antiparallel bilayer of WS2 in AbA CbC stacking, sites lettered from the bottom, anions in capitals by rev-vdW-DF2 (remark: not checked against measurements) -> rigid-layer shear mode frequency 13.0 1/cm, interlayer breathing mode of rigid layers 27.5 1/cm
bilayer SnSe2 at 0° twist with the stacking sequence AbC AbC, sites lettered from the bottom, anions in capitals by optB86b-vdW (remark: not checked against measurements) -> rigid-layer shear mode frequency 18.9 1/cm, interlayer breathing mode of rigid layers 26.2 1/cm
antiparallel bilayer of InSe in AbbA BaaB stacking, sites lettered from the bottom, anions in capitals by rev-vdW-DF2 (remark: not checked against measurements) -> rigid-layer shear mode frequency 11.6 1/cm, interlayer breathing mode of rigid layers 23.8 1/cm
a bilayer of WSSe (Se-W-S from the bottom) on WSSe (S-W-Se from the bottom) in AbA CbC stacking, sites lettered from the bottom, anions in capitals by optB86b-vdW (remark: not checked against measurements) -> rigid-layer shear mode frequency 9.0 1/cm, interlayer breathing mode of rigid layers 24.5 1/cm
bilayer of α-In2Se3-type Ga2Se3 (fourfold side down) on α-In2Se3-type Ga2Se3 (fourfold side up) in AcBbA BaAcB stacking, sites lettered from the bottom, anions in capitals by r²SCAN+rVV10 (remark: not checked against measurements; rough, as the fitted sliding curve is poor) -> rigid-layer shear mode frequency 11.7 1/cm